compound  system  theory  remark  p-projected spin magnetization within the atom's PAW sphere [electrons]
monoclinic HfO2  Lu_Hf defect, charge 0, spin 1/2, about C1 symmetry, nucleus: O with 2 Hf at 2.00 to 2.09 Å and 1 Lu at 2.14 Å, 2.86 Å from the atom with the most spin  HSE06  a lower, rearranged state exists  0.021